bismuth vanadium selenide (BiVSe4) (P-6m2, hexagonal) was studied in MACE-MPA-0 (machine-learned potential) (remark: doubtful: it includes the strain energy of another functional's geometry), where its energy of formation equals -0.2 eV/atom.
Within DFT (r2SCAN), vanadium chromium nitride (V4CrN5) (I4/m, tetragonal) is found to have an energy of formation of -1.1 eV/atom.
Within DFT (LDA), Ga2PN (Ima2) (Ima2 order) is found to have an energy of formation of -0.4 eV/atom.
intermetallic Mg2HgIn2Bi (Pm, monoclinic) was studied in DFT (LDA), where its energy of formation equals -0.1 eV/atom.
Within vdW-DF2, nickel monosilicide (Fm-3m, cubic) is found to have an energy of formation of 0.2 eV/atom. In experiments on NiSi (Pnma), the formation enthalpy is -89.6 kJ/mol (298 K).
Within DFT (r2SCAN), chromium manganese boride (CrMnB8) (C2/m, monoclinic) (remark: doubtful: it includes the strain energy of another functional's geometry) is found to have an energy of formation of -0.2 eV/atom.
Within DFT (PBEsol), TiNb4N5 (Immm) is found to have an energy of formation of -1.4 eV/atom.
titanium vanadium boride (Ti3VB4) (Pm, monoclinic) was studied in PET-MAD-S 1.6 (machine-learned potential), where its energy of formation equals -0.9 eV/atom.
Within DFT (PBEsol), lithium silver chloride (LiAgCl2) (P4/mmm, tetragonal) is found to have an energy of formation of -1.1 eV/atom.
hafnium cobalt platinum silicide (HfCoPtSi2) (Cmme, orthorhombic) was studied in DFT (r2SCAN), where its energy of formation equals -0.8 eV/atom.
Within PET-OMat-S (machine-learned potential), gold palladium germanide (AuPd2Ge) (Fm-3m, cubic) is found to have an energy of formation of -0.2 eV/atom.
intermetallic KCo2Ga9 (P6/mmm, hexagonal) was studied in MACE-MPA-0 (machine-learned potential), where its energy of formation equals -0.2 eV/atom.
cesium hafnium zirconium iodide (Cs4HfZrI12) (R-3m, rhombohedral) was studied in DFT (PBEsol), where its energy of formation equals -1.5 eV/atom.
Within DFT (r2SCAN), cadmium zinc selenide (Cd3ZnSe4) (Pm, monoclinic) is found to have an energy of formation of -0.8 eV/atom.
Within DFT (PBEsol), scandium aluminum indium nitride (Sc8AlInN10) (P-1, triclinic) (remark: doubtful: it includes the strain energy of another functional's geometry) is found to have an energy of formation of -1.7 eV/atom.
Ti2P4Se (P-6m2, hexagonal) was studied in PET-OMAD-S (machine-learned potential), where its energy of formation equals -0.1 eV/atom.